Formula  Symmetry  Functional  Cell volume per atom [Å³ per atom]
TaFeP  Pnma, No. 62  r²SCAN  12